Computed values

MoBe3 (10-14) surface (R-3m) / DFT (r2SCAN) / surface energy γ: 3.11 J/m^2
GaAl(PO4)2 (001) surface (C2) / DFT (r2SCAN) / surface energy γ: 1.32 J/m^2
Rh7Pt (110) surface (Fm-3m) / DFT (r2SCAN) / surface energy γ: 2.58 J/m^2
wurtzite BP (21-30) surface / DFT (r2SCAN) / surface energy γ: 1.73 J/m^2
double perovskite LiLa2NbO6 (111) surface / DFT (r2SCAN) (remark: perhaps lowered by a distortion) / surface energy γ: 0.98 J/m^2
LiBeN (P21/c), (100) surface / DFT (r2SCAN) / surface energy γ: 0.69 J/m^2
19H-SiC (01-11) surface / DFT (r2SCAN) (remark: may be polar) / surface energy γ: 3.51 J/m^2 [experiment: SiC (phase not stated): mean surface energy = 2.8 J/m² (ceramic)]
Sr2Fe(CN)2 (Ibam), (112) surface, no spin / DFT (r2SCAN) / surface energy γ: 0.92 J/m^2
CsLiCd3O4 (20-1) surface (Cm) / DFT (r2SCAN) (remark: may be polar) / surface energy γ: 0.59 J/m^2
Ag2PdP2O7 (001) surface (C2/c) / r2SCAN+rVV10 / surface energy γ: 0.66 J/m^2
spinel ZnGa2O4 (100) surface (Fd-3m) / DFT (r2SCAN) / surface energy γ: 1.38 J/m^2
CuHg2GaS4 (I-42m), (001) surface / DFT (r2SCAN) / surface energy γ: 0.31 J/m^2
TlSr2SbO6 (R-3), (10-14) surface / DFT (r2SCAN) / surface energy γ: 1.11 J/m^2
TiP-type HfAs (10-11) surface / r2SCAN+rVV10 / surface energy γ: 1.61 J/m^2
YAu3Ga2 (110) surface (Pnma) / DFT (r2SCAN) / surface energy γ: 0.93 J/m^2
Ba2MgMoO6 (210) surface (Fm-3m) / DFT (r2SCAN) / surface energy γ: 1.18 J/m^2
Ta2Cr2C3 (101) surface (C2/m) / DFT (r2SCAN) / surface energy γ: 2.03 J/m^2
Na2HgGeSe4 (100) surface (I-4) / DFT (r2SCAN) / surface energy γ: 0.24 J/m^2
SiSeS (100) surface (P2_1/c) / r2SCAN+rVV10 / surface energy γ: 0.12 J/m^2
Ca4Mg3H14 (21-31) surface (P-62m) / DFT (r2SCAN) / surface energy γ: 0.70 J/m^2
Sc4SnS2 (130) surface (Cmcm) / DFT (r2SCAN) / surface energy γ: 0.83 J/m^2
Mg2SeS (11-20) surface (R3m) / DFT (r2SCAN) / surface energy γ: 0.58 J/m^2
PbSnTe2 (210) surface (P4/mmm) / r2SCAN+rVV10 / surface energy γ: 0.38 J/m^2
V5Co (100) surface (Cmmm) / DFT (r2SCAN) / surface energy γ: 2.63 J/m^2
NdZnAsO (101) surface (P4/nmm) / r2SCAN+rVV10 / surface energy γ: 1.11 J/m^2
Nb3Te4 (12-30) surface (P6_3/m) / DFT (r2SCAN) / surface energy γ: 0.59 J/m^2
chalcopyrite ZnSiAs2 (101) surface (I-42d) / DFT (r2SCAN) / surface energy γ: 0.85 J/m^2
Fe2CoB2 (111) surface (P4/mbm) / DFT (r2SCAN) / surface energy γ: 2.87 J/m^2
pilsenite (Bi4Te3) (R-3m), (10-17) surface plane / r2SCAN+rVV10 / surface energy γ: 0.43 J/m^2
CsLi2(OH)3 (Cmcm), (130) surface / DFT (r2SCAN) / surface energy γ: 0.21 J/m^2
BaGdZn2Ge2 (10-14) surface (P6_3/mmc) / DFT (r2SCAN) / surface energy γ: 0.89 J/m^2
Ti4Ni4Ge7 (I4/mmm), (301) surface, no spin / DFT (r2SCAN) / surface energy γ: 1.51 J/m^2